GaN, Li_Ga-Li_i pair, charge 0, spin 1/2, about Cs symmetry, nucleus: Ga with 4 N at 1.91 to 1.97 Å and 1 Li at 2.62 Å, 1.97 Å from the atom with the most spin, mean of 2 alike by HSE06 (remark: the isotropic part lacks core polarization) → ⁶⁹Ga A-tensor eigenvalue of least magnitude -89.6 MHz, middle principal value of A(⁶⁹Ga) by magnitude -94.5 MHz, ⁶⁹Ga principal hyperfine coupling constant (largest in magnitude) -95.7 MHz
β-Ga2O3 in C2/m, #12, Sn_Ga-Zn_Ga pair, charge +1, spin 1/2, on the Ga site with 4 O at a mean 1.84 Å and the Ga site with 6 O at a mean 2.00 Å, about Cs symmetry, nucleus: Ga with 4 O at 1.83 to 1.87 Å, 4.44 Å from the atom with the most spin, mean of 2 alike by HSE06 (remark: the isotropic part lacks core polarization) → ⁶⁹Ga A-tensor eigenvalue of least magnitude -1.81 MHz, middle principal value of A(⁶⁹Ga) by magnitude -3.94 MHz, ⁶⁹Ga principal hyperfine coupling constant (largest in magnitude) -4.23 MHz